Computed values

We ran DFT (LDA) on C6H5AsO3 (P21/m) (at 1 GPa) and found that its me* is 2.14 m_e.